Formula, Symmetry, Method, Computed E_gap [eV]
ordered Ba0.5Ca0.5Pb2, Pnma, HISS+SOC, 0.00